We ran r2SCAN+rVV10 on C15H13Cl3EuN3O (P-1, No. 2) and found that its opposite-spin valence band edge below the VBM is 0.00 eV and its width of the fully spin-polarized energy window above the CBM is 2.77 eV.
We ran r2SCAN+rVV10 on Rb4ScPu3S8 (R-3m, No. 166) and found that its opposite-spin valence band edge below the VBM is 1.80 eV and its width of the fully spin-polarized energy window above the CBM is 0.45 eV.
When LiRuF4 (P21/c, No. 14) is calculated with DFT-r2SCAN, the opposite-spin valence band edge below the VBM is 0.26 eV and the width of the fully spin-polarized energy window above the CBM is 0.58 eV.
We ran r2SCAN+rVV10 on AgUBr5 (C2/c, No. 15) and found that its opposite-spin valence band edge below the VBM is 0.73 eV and its width of the fully spin-polarized energy window above the CBM is 0.78 eV.
We ran r2SCAN+U on Rb2Cu3PuF12 (P-1, No. 2) and found that its opposite-spin valence band edge below the VBM is 0.17 eV and its width of the fully spin-polarized energy window above the CBM is 0.51 eV.
We ran r2SCAN+rVV10 on K2NpSbSe4 (P2/m, No. 10) and found that its opposite-spin valence band edge below the VBM is 1.25 eV and its width of the fully spin-polarized energy window above the CBM is 0.02 eV.
We ran r2SCAN+U on Na2Li2NiF6 (P-31m, No. 162) and found that its opposite-spin valence band edge below the VBM is 0.13 eV and its width of the fully spin-polarized energy window above the CBM is 0.81 eV.
When CaCu(CO3)2 (P-1, No. 2) is calculated with r2SCAN+U, the opposite-spin valence band edge below the VBM is 0.08 eV and the width of the fully spin-polarized energy window above the CBM is 3.17 eV.
We ran DFT-r2SCAN on MnV4Se8 (F-43m, No. 216) and found that its opposite-spin valence band edge below the VBM is 0.59 eV and its width of the fully spin-polarized energy window above the CBM is 0.30 eV.
When HgCoCl4 (P-42c, No. 112) is calculated with r2SCAN+U+rVV10, the opposite-spin valence band edge below the VBM is 0.23 eV and the width of the fully spin-polarized energy window above the CBM is 0.11 eV.
When YCrO4 (I4122) is calculated with r2SCAN+U, the opposite-spin valence band edge below the VBM is 2.08 eV and the width of the fully spin-polarized energy window above the CBM is 0.65 eV.
We ran r2SCAN+U on Mn7CrO16 (P2/m, No. 10) and found that its opposite-spin valence band edge below the VBM is 0.68 eV and its width of the fully spin-polarized energy window above the CBM is 1.17 eV.